First-principles data

r²SCAN predicts that Ag migration by the vacancy mechanism in ZrC [Fm-3m] (on C's site, paired with a vacancy of C) (remark: not checked against measurements; activation energies built on it missed their lab check) has a 3D migration barrier of 3.42 eV and an energy of the highest solute–vacancy exchange transition state above the lowest-energy solute–vacancy pair of 1.99 eV.

r²SCAN predicts that the (V_{O}–Hᵢ) defect complex in ZrSiO₄ [I4₁/amd] (charge state -1) (remark: such values missed their lab check, which had only other elements) has a Zr 3d binding energy shift relative to defect-free bulk in the initial-state approximation (single atom 1.8 Å from the defect centre) of -0.83 eV and a Zr 3d binding energy shift relative to defect-free bulk in the initial-state approximation (single atom 2.1 Å from the defect centre) of -0.55 eV.

HISS gives the (B_{Si}–Cuᵢ) defect complex in low quartz (SiO₂) (total magnetic moment 0 μB for q = 0 and 1 μB for q = -1) (remark: one charge is never the lowest (negative U); from an extrapolated curve; such barriers missed their lab check, and real ones can be far lower) a classical electron-capture energy barrier from the crossing of the configuration-coordinate curves, initial charge 0 of 0.35 eV and a Marcus electron-capture barrier, q = 0 of 0.34 eV.

rev-vdW-DF2 predicts that an ordered monolayer of the aminosilane C16H37NSi (O-H* + R-SiMe2(NMe2) → O-SiMe2R* + HNMe2, R = dodecyl) on hydroxylated wurtzite ZnO(0001), with 5.6 bridging OH per nm² (surface density 2.77 molecules per nm², 1 in each cell) (remark: not checked against measurements; the polar slab has an unscreened field) has an energy change per molecule on reaction of the gas with the uncoated surface (negative if energy is released) of -1.66 eV and a reaction energy per unit area relative to the uncoated surface and gas-phase molecules (negative = favorable) of -4.6 eV/nm².

HSE predicts that Irᵢ in corundum (Al₂O₃) (charge 0, spin 1/2, about C1 symmetry, nucleus: Ir with 5 O at 2.01 to 2.48 Å and 1 Al at 2.18 Å, part of the defect and with the most spin) (remark: this charge is never the stable one) has a ∫(ρ↑ − ρ↓) dV over the atom's Voronoi cell of 0.758 electrons, an atomic s spin population ρ_s (PAW sphere) of -0.009 electrons, an atomic p spin population ρ_p (PAW sphere) of 0.009 electrons and a d contribution to the site's PAW-sphere spin magnetisation of 0.745 electrons.

r2SCAN-D4//ωB97X-D3(BJ) predicts that the gas-phase proton-transfer reaction GeCl₂(NH₂)₂ + NH₃ → GeCl(NH₂)₃ + HCl (remark: the same calculation in ωB97M-V missed its lab check on activation energies; the saddle lies below the separated products) has an enthalpy of activation at 298 K (singlet pathway, from separated reactants) of 7.9 kJ mol⁻¹.

r2SCAN+rVV10 predicts that the band of the C-H stretch of CH3 bonded to three Ru (the higher in wavenumber of 2 such; one mode per cell) at the reacting site after the step AlMe3 → AlMe2* + Me* on Ru(0001), with a quarter layer of O in hcp hollows (2×2) (1.0 nm² cell) (remark: not checked against measurements; the product may have lower forms) has an out-of-plane IR intensity per cell of 0.8 km/mol.

r²SCAN gives the (V_{Be}–V_{Be}) defect complex in bromellite (BeO) (lowest-energy structure taken separately for each charge) (remark: the spin is unsure; not checked against measurements) a lowest principal elastic dipole moment at charge -1 and E_F = E_v (positive sign: defect expands the lattice) of 1.4 eV, an intermediate principal value of the force dipole tensor (elastic dipole, positive for dilation of the crystal) in the -1 charge state, E_F at the valence band top of 6.4 eV and a largest eigenvalue of the defect force-dipole tensor at charge -1, with the Fermi level at the valence band edge (positive when the defect expands the lattice) of 7.8 eV.

r2SCAN+rVV10 predicts that the reaction C2H5* + H* → C2H6(g) (recombinative desorption) at two bonded surface atoms (Ga-C2H5 and Sb-H) on otherwise bare GaSb(110) (periodic surface cell, 1.58 nm²) has a d(C–H) at the TS (bond formed) of 1.64 Å, a d(Ga–C) at the TS (bond cleaved) of 2.17 Å, a d(Sb–H) at the TS (bond cleaved) of 2.05 Å and a minimum possible magnitude of the imaginary frequency at the saddle point of 1061 cm⁻¹.

HSE06 on r2SCAN+rVV10 geometries predicts that a rock-salt CaO supercell with 2 of its 16 Ca atoms replaced by Be (a single unstressed quasi-random cell) (remark: not checked against measurements) has a total energy referenced to 0.875 NaCl-type CaO plus 0.125 wurtzite-type BeO of 202.8 meV per formula unit.

PBE0-D3(BJ)/SMD//B3LYP-D4 predicts that Si-O bond breaking by H₃PO₄ + H₃O⁺ (aqueous, SiO_xN_y cluster model Si(NH₂)(OH)₂-OSiH₃) (3 additional explicit water molecules, 1 M preassociated etchant, associative pathway) (remark: this method missed its lab check) has a G_rel of the product complex (25 °C, reference: infinitely separated reactants) of -5.0 kJ mol⁻¹.

RPBE//rev-vdW-DF2 gives the reaction Rh(EtCp)(CO)2* → Rh(EtCp)(CO)* + CO* on Rh(111) precovered with 10.2 O per nm² (cell cross-section 1.57 nm^2) a transition-state level on the energy profile, with the gas-phase reactant as zero of 0.39 eV and a change in transition-state energy from the clean surface, with both energies relative to the gas of 1.64 eV.

ωB97M-V/C-PCM//B3LYP-D4 gives aqueous Ge–O bond hydrolysis in the SiGe oxide cluster model Ge(OH)F₂-OSiH₃ (3 additional explicit water molecules, pure water, associative mechanism) (remark: this method missed its lab check) a free energy of the pre-reaction complex with respect to the isolated reactants at 25 °C of 20.7 kJ mol⁻¹, a ΔG(INT1, adduct) at 25 °C relative to separated reactants of -8.2 kJ mol⁻¹, a relative free energy of TS2 at 25 °C (Ge-O bond formation, separated reactants taken as zero) of 7.2 kJ mol⁻¹, a Gibbs energy ΔG of the 2nd intermediate (addition complex) relative to the infinitely separated reactants at 25 °C of -4.3 kJ mol⁻¹, a relative free energy ΔG of the adduct INT3 at 25 °C with the separated reactants as reference of 21.3 kJ mol⁻¹ and a Gibbs free energy change from the separated reactants to the fourth intermediate (an adduct) at 25 °C of 8.8 kJ mol⁻¹.

r²SCAN gives an Zn atom inserted into amorphous Ga₂O₃ (E_F at midgap) (remark: not checked against measurements; a learned potential made the glass) an energetically favoured charge state of 2 e.

PBEsol (partly with r2SCAN force constants) + T-matrix and Boltzmann transport gives Ir on Ga's site in zinc-blende GaAs [F-43m] (charge +1, 1 unpaired electron, no free-carrier scattering, 1e20 defects/cm³) (remark: the same calculation in r2SCAN missed its lab check on dopants that give free carriers; the defect's scattering is probably a little low; leaves out scattering by the defect's spin or reorientation; rough, as its electronic state depends on the k-points) a lattice thermal conductivity κ_L at 300 K for a boundary mean free path of 20 nm of 4.39 W/mK, a lattice thermal conductivity κ_L at 300 K for a boundary mean free path of 100 nm of 7.41 W/mK and a lattice thermal conductivity κ_L at 300 K for a boundary mean free path of 1000 nm of 10.6 W/mK.

PBEsol ΔSCF on r2SCAN+rVV10 geometries predicts that an N atom (in N2, which has no bond to the surface; bonded to N; one of 2 alike) of reacted N2O (split into N2 (with no bond to the surface) and O (on Si)) on clean p(2×2)-reconstructed Si₀.₅Ge₀.₅(100) surface with asymmetric dimers (at a coverage of 0.82/nm²) (remark: one random arrangement of the alloy; other products may be lower; less sure, as electrons probably drifted into a level that the hole pulls down; a charge-transfer final state, so the main line may lie higher) has a N 1s core-level binding energy (CLBE, from the surface's pre-adsorption vacuum level, aligned to one measured peak) of 405.72 eV.

rev-vdW-DF2 gives Ir(hfac)(CO)2 adsorbed on Ir(111) precovered with 23.0 B per nm² (1.61 nm² cell, hfac: hexafluoroacetylacetonate) (remark: this method missed its lab check on clean surfaces; the surface itself rearranges; the layer rearranges into a higher form than its reference, and a lower one may exist; the layer has a lower arrangement that the search missed; the search may have missed a lower arrangement of the layer) a ΔE_ads (negative for stable adsorption) of -3.79 eV and a change in adsorbate binding energy from the clean surface (positive = weakened, negative = strengthened) of -0.94 eV.

r2SCAN+rVV10//rev-vdW-DF2 gives the reaction Hf(HI)(NH)I3* → Hf(NH)I3* + HI* on Hf/N-terminated HfN(100) (remark: the same calculation in rev-vdW-DF2 missed its lab check; freeing the products takes more than this barrier; a reactant or product has no intact minimum) an activation energy from the adsorbed reactant of 0.23 eV.

DD-PBE0 on HSE06 geometries gives the (Al_{Zr}–Hᵢ) defect complex in HfZrO₄ [Pc] (polar orthorhombic phase, Hf and Zr in alternate (001) planes, charge -1, spin 1/2, about C1 symmetry, nucleus: Hf with 7 O at 2.05 to 2.27 Å, 3.28 Å from the atom with the most spin) (remark: hardly checked against measurements for such a metal; this charge is never the stable one; the isotropic part lacks core polarization) an isotropic hyperfine coupling constant of ¹⁷⁷Hf of -9.11 MHz and a ¹⁷⁷Hf anisotropic hyperfine parameter b (A∥ = a + 2b) of 3.88 MHz.

HSE06-D3(BJ)//r2SCAN+rVV10 predicts that the etch step (*N)2(*NH)SiH + HF(g) + H2O(g) → (*N)2SiHF···*NH2 + H2O(g) (HF adding across the Si-N back bond (to *NH), with H2O as the proton's relay) on NH₂/NH-terminated β-Si₃N₄(0001) (6.0 NH₂/nm², 6.0 NH/nm²) (supercell cross-section 1.50 nm²) (remark: not checked against measurements) has a total binding energy of the two coadsorbed reactants relative to the free molecules and surface (negative if bound) of -1.31 eV.

r²SCAN predicts that Ni on In's site at the P core of the 90° Shockley partial in InP [F-43m] (Burgers vector 1/6⟨112⟩, line along ⟨110⟩, glide plane (111), core structure: glide set, with the double-period reconstruction, one defect per 16.7 Å of line) (remark: not checked against measurements) has a 0/-1 charge-state transition energy in the bulk crystal, away from the dislocation, referenced to the bulk valence band edge of 0.40 eV.

ωB97M-V//r2SCAN+rVV10 gives HfCp(NMe2)3 adsorbed on amorphous HfO2 with 6.7 F per nm² (molecular adsorbate, areal density 0.84 nm⁻²) (remark: not checked against measurements; one small patch, and a learned potential made the glass; the surface is metastable, as it has a lower form) a binding energy to the surface (negative if bound) of -2.56 eV.

rev-vdW-DF2 predicts that Nb-for-Se substitution in a freestanding 2H-phase MoSe₂ monolayer (remark: not checked against measurements) has an E_f(q=0) relative to bcc Nb and solid Se of 4.05 eV.

r2SCAN+rVV10 on r2SCAN geometries predicts that cleavage on the (11-20) plane of Re [P63/mmc] (cut between atomic planes 1.38 Å apart) (remark: not checked against measurements; in r2SCAN the structure is unstable, or nearly so, even before it's strained) has a work of cleavage into two relaxed (1×1) surfaces of 7.45 J m-2, a rigid decohesion energy (sum over both surfaces, no relaxation) of 8.59 J m-2 and a maximum traction under rigid separation (estimated at the r2SCAN peak-traction opening) of 47.2 GPa.